r2SCAN+rVV10 predicts that the reaction Ru(C6H6)(chd) → Ru(chd)* + C6H6* (Ru(C6H6)(chd) = (benzene)(1,3-cyclohexadiene)ruthenium) at a full inhibitor layer of aniline (bound by aniline → C6H6N* + ½ H2; 4.5 per nm²), less one molecule per cell, on clean TiN (100) facet (1.78 nm² surface unit cell) (remark: not checked against measurements; from a constrained structure, not a true saddle) has an energy of the transition state with respect to the separated reactants of 2.53 eV and a change in transition-state energy due to the inhibitor (inhibited − uninhibited, most favorable site on each) of 3.50 eV. r2SCAN+rVV10 predicts that the reaction O-[C3H9Si]* + SiH2I2 → O-SiH2I* + [C3H9Si]I at a full inhibitor layer of (dimethylamino)trimethylsilane (bound by SiMe3(NMe2) + H* → SiC3H9* + C2H7N; 0.7 per nm²) on methyl-terminated amorphous SiO₂ with residual OH (2.8 Si-CH₃ and 1.4 OH per nm²), a model of SiOCH (1.45 nm² surface unit cell) (remark: not checked against measurements; one patch of a glass that a learned potential made; the slab may have a lower form) has an energy of the transition state with respect to the separated reactants of 1.79 eV, a transition-state energy relative to the adsorbed state of 2.29 eV, a reaction energy from the separated reactants to the adsorbed products of -0.37 eV and an overall energy change of reaction from isolated reactants to isolated products of 0.02 eV. rev-vdW-DF2//r2SCAN+rVV10 gives the reaction [C5H7O2]* + MoOF4 → F* + [C5H7O2]MoOF3* at a full inhibitor layer of acetylacetone (enol) (bound by Hacac + OH* → C5H7O2* + H2O; 3.6 per nm²), less one molecule per cell, on OH-terminated amorphous Al₂O₃ (7.2 OH nm⁻²) (1.11 nm² surface unit cell) (remark: not checked against measurements; one patch of a glass that a learned potential made; the slab has a lower form) an energy of the transition state with respect to the separated reactants of 0.80 eV, a transition-state energy relative to the adsorbed state of 1.78 eV and a reaction energy from the separated reactants to the adsorbed products of 0.21 eV. rev-vdW-DF2//r2SCAN+rVV10 predicts that the reaction [C2H5O]* + HfCp(NMe2)3 → NMe2* + [C2H5O]Hf(C5H5)(NMe2)2 (HfCp(NMe2)3 = (cyclopentadienyl)tris(dimethylamido)hafnium) at a full inhibitor layer of ethanol (bound by EtOH → C2H5O* + ½ H2; 6.7 per nm²), less one molecule per cell, on clean (110) facet of W (1.48 nm² surface unit cell) (remark: not checked against measurements; a structure isn't fully relaxed; from a constrained structure, not a true saddle; the reference layer relaxed to a lower form) has an energy of the transition state with respect to the separated reactants of 3.59 eV. r2SCAN on r2SCAN+rVV10 geometries gives the reaction Zn-O + H2O → Zn-OH + H-O of one molecule with one Zn-O bond in amorphous InGaZnO4 (at one 1.97 Å bond picked for a low transition state, with the attacked Zn bonded to 4 O, and the leaving O to 2 Zn and 2 In at angles of 84°, 113° and 166° to the bond) (remark: barely checked against measurements; a learned potential made the glass; other bonds change too; probably about 0.2 eV too low, to judge by coupled cluster on molecules; the search is unsure in glasses with a metal; the attacked bond doesn't fully break) an energy of the transition state with respect to the separated reactants (free molecule and glass) of 0.13 eV. HSE06-D3(BJ)//r2SCAN+rVV10 gives the reaction N-H* + HfCp(NMe2)3 → N-Hf(C5H5)(NMe2)2* + HNMe2 (HfCp(NMe2)3 = (cyclopentadienyl)tris(dimethylamido)hafnium) at a full inhibitor layer of 1,2,4-triazole (bound by triazole + NH2* → C2H2N3* + NH3; 3.4 per nm²), less one molecule per cell, on amorphous Si3N4 with 4.3 NH2 and 4.3 NH per nm² (1.16 nm² cell) (remark: not checked against measurements; a lower path may exist; an unconfirmed saddle; its edge-sharing tetrahedra may be unusually reactive; one patch of a glass that a learned potential made; the slab has a lower form) an energy of the transition state with respect to the separated reactants of 0.24 eV, a transition-state energy relative to the adsorbed state of 1.48 eV and a change in transition-state energy due to the inhibitor (inhibited − uninhibited, most favorable site on each) of 0.83 eV. optB88-vdW//r2SCAN+rVV10 gives the reaction HfCp2Cl2 → C10H9Cl2Hf* + H* (by C-H scission; HfCp2Cl2 = dichlorobis(cyclopentadienyl)hafnium) at a full inhibitor layer of acetic acid (bound by AcOH → C2H3O2* + ½ H2; 7.6 per nm²), less one molecule per cell, on bare Ru(0001) (1.57 nm² cell) (remark: not checked against measurements) an energy of the transition state with respect to the separated reactants of 2.11 eV, a transition-state energy relative to the adsorbed state of 2.75 eV, a change in transition-state energy due to the inhibitor (inhibited − uninhibited, most favorable site on each) of 3.49 eV and a reaction energy from the separated reactants to the adsorbed products of 1.91 eV. HSE06-D3(BJ)//r2SCAN+rVV10 gives the reaction O-H* + Mo(NtBu)2(NMe2)2 → O-Mo(NtBu)2(NMe2)* + HNMe2 (Mo(NtBu)2(NMe2)2 = bis(tert-butylimido)bis(dimethylamido)molybdenum) on monoclinic ZrO₂(-111), hydroxylated (4.5 bridging OH per nm²) (1.33 nm² surface unit cell) (remark: r2SCAN+rVV10 missed its lab check on barriers; a lower path may exist) an energy of the transition state with respect to the separated reactants of -1.62 eV. r2SCAN+rVV10 gives the reaction Si-H + NH3 → Si-NH2 + H2 of one molecule with one Si-H bond in hydrogenated amorphous silicon carbide (SiC:H) with 42% H (modelled as Si40C44H60) (at one 1.49 Å bond picked for a low transition state, with the attacked Si bonded to 1 H and 3 C, and the leaving H to 1 Si) (remark: barely checked against measurements; the glass is a bond-switching model; probably about 0.2 eV too low, to judge by coupled cluster on molecules; the highest of 2 saddles) an energy of the transition state with respect to the separated reactants (free molecule and glass) of 1.03 eV and an E_act with respect to the molecule's most favorable state next to the bond of 1.40 eV. optB88-vdW//r2SCAN+rVV10 gives the reaction HfCl4 → HfCl3* + Cl* at a full inhibitor layer of pyrrole (bound by pyrrole → C4H4N* + ½ H2; 4.0 per nm²), less one molecule per cell, on clean (111) facet of Cu (1.48 nm² surface unit cell) (remark: not checked against measurements; an unconfirmed saddle; the inhibitors move aside, over an unknown barrier) an energy of the transition state with respect to the separated reactants of -0.70 eV, a transition-state energy relative to the adsorbed state of 1.11 eV and a change in transition-state energy due to the inhibitor (inhibited − uninhibited, most favorable site on each) of 0.00 eV. HSE06-D3(BJ)//r2SCAN+rVV10 predicts that the reaction Ru(tmm)(CO)3 → Ru(tmm)(CO)2* + CO (Ru(tmm)(CO)3 = tricarbonyl(trimethylenemethane)ruthenium) at a full inhibitor layer of 3-hexyne (bound by hexyne + H* → C6H11*; 2.5 per nm²), less one molecule per cell, on OH-terminated amorphous HfO₂ (6.7 OH nm⁻²) (1.19 nm² surface unit cell) (remark: not checked against measurements; one patch of a glass that a learned potential made) has an energy of the transition state with respect to the separated reactants of 1.17 eV, a transition-state energy relative to the adsorbed state of 2.08 eV, a change in transition-state energy due to the inhibitor (inhibited − uninhibited, most favorable site on each) of 0.46 eV, a reaction energy from the separated reactants to the adsorbed products of 1.08 eV and an overall energy change of reaction from isolated reactants to isolated products of 1.05 eV. rev-vdW-DF2 on r2SCAN+rVV10 geometries gives the reaction Ti-O + H2O → Ti-OH + H-O of one molecule with one Ti-O bond in a-TiO₂ (lowest obtained in a survey of bonds of the same type) (remark: barely checked against measurements; a learned potential made the glass; probably about 0.2 eV too low, to judge by coupled cluster on molecules; the search is unsure in glasses with a metal; the attacked bond doesn't fully break) an energy of the transition state with respect to the separated reactants (free molecule and glass) of -0.25 eV. r2SCAN+rVV10 gives the reaction Si-O + HCl → Si-Cl + H-O of one molecule with one Si-O bond in silicon oxycarbide (amorphous, 9 at% C, 0 at% H, model formula Si₄₂C₁₀O₆₄) (3-bond average, typical sites) (remark: barely checked against measurements; the glass is a bond-switching model; probably about 0.2 eV too low, to judge by coupled cluster on molecules; at some sites the attacked bond doesn't fully break) an energy of the transition state with respect to the separated reactants (free molecule and glass) of 1.66 eV and an E_act with respect to the molecule's most favorable state next to the bond of 1.68 eV. optB88-vdW//r2SCAN+rVV10 gives the reaction Ru(EtCp)2 → Ru(EtCp)* + EtCp* (Ru(EtCp)2 = bis(ethylcyclopentadienyl)ruthenium) at a full inhibitor layer of butanal (bound by butanal → C4H7O* + ½ H2; 5.9 per nm²) on clean (110) facet of Mo (1.54 nm² surface unit cell) (remark: not checked against measurements; a structure isn't fully relaxed; from a constrained structure, not a true saddle; its electronic state is in doubt) an energy of the transition state with respect to the separated reactants of 7.76 eV, a transition-state energy relative to the adsorbed state of 8.54 eV and a change in transition-state energy due to the inhibitor (inhibited − uninhibited, most favorable site on each) of 9.93 eV. r2SCAN+rVV10 predicts that the reaction B-O + H2O → B-OH + H-O of one molecule with one B-O bond in borosilicate glass with a 4:15 molar ratio of boron to silicon (model composition Si₃₀B₈O₇₂) (single representative site, bond length 1.36 Å, bond angle 125° at the leaving O, nearest neighbors 3 O for the attacked B and 1 B and 1 Si for the leaving O) (remark: barely checked against measurements; the glass is a bond-switching model; probably about 0.2 eV too low, to judge by coupled cluster on molecules) has an energy of the transition state with respect to the separated reactants (free molecule and glass) of 0.67 eV and an E_act with respect to the molecule's most favorable state next to the bond of 1.11 eV. PBE0-D3(BJ) on r2SCAN+rVV10 geometries gives the reaction Si-CH3 + HF → Si-F + CH4 of one molecule with one Si-CH3 bond in Si₂₂C₂₂O₃₃H₆₆ supercell representing low-k OSG (SiCOH) with one terminal methyl per Si (at one 1.86 Å Si–C linkage selected for a low-energy saddle point, target Si bonded to 2 O and 2 C, leaving C to 3 H and 1 Si, with Si–C–X angles of 110°, 111° and 112°) (remark: barely checked against measurements; the glass is a bond-switching model; probably about 0.2 eV too low, to judge by coupled cluster on molecules) an energy of the transition state with respect to the separated reactants (free molecule and glass) of 1.43 eV and an E_act with respect to the molecule's most favorable state next to the bond of 1.88 eV. rev-vdW-DF2 on r2SCAN+rVV10 geometries gives the reaction Si-O + HF → Si-F + H-O of one molecule with one Si-O bond in a-Si₂N₂O (for one 1.63 Å Si–O bond selected for low transition-state energy, attacked Si coordinated by 3 O and 1 N, leaving O by 2 Si, Si–O–Si angle 120°) (remark: barely checked against measurements; a learned potential made the glass; probably about 0.2 eV too low, to judge by coupled cluster on molecules; the attacked bond doesn't fully break) an energy of the transition state with respect to the separated reactants (free molecule and glass) of 0.09 eV and an E_act with respect to the molecule's most favorable state next to the bond of 0.61 eV.